Computed values

At the r2SCAN level, orthorhombic BeHg3TeS3 (Amm2) shows a strong-absorption onset (α = 10 μm⁻¹) of 2.053 eV, a reflectance at 589 nm of 28.66 %, an optical constant n at 589 nm of 3.214, a k at 589 nm of 0.512, an optical constant n at 193 nm of 2.102 and a k at 193 nm of 1.516. According to DD-RSH-CAM, ZnO (P3m1) (-2.4% uniaxial strain along [11-20]) has a strong-absorption onset (α = 10 μm⁻¹) of 3.461 eV, a reflectance at 589 nm of 9.666 %, an optical constant n at 589 nm of 1.902, a k at 589 nm of 0.000, an optical constant n at 193 nm of 1.846 and a k at 193 nm of 0.326. As measured, unstrained ZnO (hexagonal, P63mc) has a refractive index of 2.02 (anisotropic). According to MVS, trigonal Sr2SeI2 (P-3m1) has a strong-absorption onset (α = 10 μm⁻¹) of 4.319 eV, a reflectance at 589 nm of 11.26 %, an optical constant n at 589 nm of 2.010, a k at 589 nm of 0.000, an optical constant n at 193 nm of 2.587 and a k at 193 nm of 0.968. At the GAM level, orthorhombic selenium dioxide (SeO2) (Pmc2_1) ((010) plane strained biaxially by +2%, remaining dimensions unchanged) shows a strong-absorption onset (α = 10 μm⁻¹) of 4.140 eV, a reflectance at 589 nm of 13.17 %, an optical constant n at 589 nm of 2.139, a k at 589 nm of 0.000, an optical constant n at 193 nm of 1.790 and a k at 193 nm of 1.192. Experimentally, unstrained SeO2 (P42/mbc) has a refractive index of 1.76 (at 589 nm). According to SCAN+rVV10, tetragonal Ca2VO4 (I-42d) (ferromagnetically ordered) has a strong-absorption onset (α = 10 μm⁻¹) of 4.362 eV, a reflectance at 589 nm of 11.29 %, an optical constant n at 589 nm of 2.007, a k at 589 nm of 0.088, an optical constant n at 193 nm of 1.942 and a k at 193 nm of 0.986. At the r2SCAN level, trigonal Mn3ZnSeTe3 (P3m1) (using the Cd3ZnSeTe3 cell parameters) shows a strong-absorption onset (α = 10 μm⁻¹) of 2.821 eV, a reflectance at 589 nm of 23.88 %, an optical constant n at 589 nm of 2.905, a k at 589 nm of 0.127, an optical constant n at 193 nm of 1.693 and a k at 193 nm of 1.776. At the HSE06 level, tetragonal silver indium selenide (+2.4% [001] uniaxial strain, lateral dimensions fixed) shows a strong-absorption onset (α = 10 μm⁻¹) of 2.497 eV, a reflectance at 589 nm of 21.61 %, an optical constant n at 589 nm of 2.698, a k at 589 nm of 0.304, an optical constant n at 193 nm of 2.195 and a k at 193 nm of 1.453. Measurements on unstrained AgInSe2 (chalcopyrite, I-42d) find a refractive index of 2.62 (at 10600 nm). According to LAK, monoclinic YScC3N6 (Cm) has a strong-absorption onset (α = 10 μm⁻¹) of 3.564 eV, a reflectance at 589 nm of 16.27 %, an optical constant n at 589 nm of 2.352, a k at 589 nm of 0.000, an optical constant n at 193 nm of 1.868 and a k at 193 nm of 1.048.